{"formula": "CH(ads) on I-precovered Rh(111) with an I areal density of 6.0 × 10^14 cm⁻²", "case": "A = 1.01 nm²", "xc": "rev-vdW-DF2", "shortest bond from adsorbate C to surface Rh [Å]": 1.94, "C-H bond length within the adsorbate [Å]": 1.10}
{"formula": "COH adsorbed on Al/Rh-terminated RhAl(110)", "xc": "rev-vdW-DF2", "shortest bond from adsorbate C to surface Rh [Å]": 1.96, "C-O bond length within the adsorbate [Å]": 1.31, "O-H bond length within the adsorbate [Å]": 0.98}